First-principles data

[ωB97M-V (Psi4, def2-TZVPD)] H3Si–SiH2Cl bond insertion by Al(CH3): insertion barrier = 70.81 kJ/mol, reaction energy = -102.52 kJ/mol, singlet-triplet gap of the attacker = 223.58 kJ/mol
[OrbMol (a learned potential, on PBE0 structures)] H3C–SiH3 bond insertion by SiFCl: insertion barrier = 125.45 kJ/mol, reaction energy = -132.61 kJ/mol, singlet-triplet gap of the attacker = 282.35 kJ/mol
[OrbMol (a learned potential, on PBE0 structures)] H3Si–GeH3 bond insertion by P(NH2): insertion barrier = 13.39 kJ/mol, reaction energy = -208.19 kJ/mol, singlet-triplet gap of the attacker = 3.10 kJ/mol
[MP2 (Psi4, basis: jun-cc-pV(Q+d)Z)] the insertion of SiHCl into H3Si-Cl: insertion barrier = 4.88 kJ/mol, reaction energy = -202.39 kJ/mol
[CCSD(T) at the basis limit] H3Si–SiH3 bond insertion by BCl: insertion barrier = 63.53 kJ/mol, reaction energy = -210.72 kJ/mol, singlet-triplet gap of the attacker = 247.59 kJ/mol
[OrbMol (a learned potential, on PBE0 structures)] H3C–SiH3 bond insertion by CFCl: insertion barrier = 71.06 kJ/mol, reaction energy = -248.92 kJ/mol, singlet-triplet gap of the attacker = 155.44 kJ/mol
[OrbMol (a learned potential, on PBE0 structures)] H3Si–SiH3 bond insertion by SiCl(OH): insertion barrier = 102.31 kJ/mol, reaction energy = -102.34 kJ/mol, singlet-triplet gap of the attacker = 275.18 kJ/mol
[ωB97M-V (Psi4, def2-TZVPD)] H3Si–SiH3 bond insertion by Si(OH)(SiH3): insertion barrier = 18.54 kJ/mol, reaction energy = -168.79 kJ/mol, singlet-triplet gap of the attacker = 129.77 kJ/mol
[HSE06 (PySCF)] H3Sn–OH bond insertion by AlH: insertion barrier = -45.46 kJ/mol, reaction energy = -280.84 kJ/mol
[CCSD(T) at the basis limit] H3C–SiH2Cl bond insertion by Al(CH3): insertion barrier = 110.82 kJ/mol, reaction energy = -98.28 kJ/mol, singlet-triplet gap of the attacker = 205.22 kJ/mol
[OrbMol (a learned potential, on PBE0 structures)] the insertion of SnH2 into H3C-SnH3: insertion barrier = 40.75 kJ/mol, reaction energy = -35.49 kJ/mol
[OrbMol (a learned potential, on PBE0 structures)] H3Si–SiH3 bond insertion by Al(OH): insertion barrier = 142.47 kJ/mol, reaction energy = -56.78 kJ/mol, singlet-triplet gap of the attacker = 97.76 kJ/mol
[CCSD(T) at the basis limit] H3Si–SiH3 bond insertion by SiH(SiH3): insertion barrier = 4.30 kJ/mol, reaction energy = -238.48 kJ/mol, singlet-triplet gap of the attacker = 64.17 kJ/mol
[MP2 (Psi4)] the insertion of BF into H3Si-SiH3: insertion barrier = 112.88 kJ/mol, reaction energy = -145.78 kJ/mol, singlet-triplet gap of the attacker = 320.09 kJ/mol
[MP2 (Psi4)] H3Si–SnH3 bond insertion by Ga(OH): insertion barrier = 127.54 kJ/mol, reaction energy = -36.42 kJ/mol, singlet-triplet gap of the attacker = 347.91 kJ/mol
[OrbMol (a learned potential, on PBE0 structures)] H3Si–SnH3 bond insertion by AlF: insertion barrier = 110.87 kJ/mol, reaction energy = 7.86 kJ/mol, singlet-triplet gap of the attacker = 70.23 kJ/mol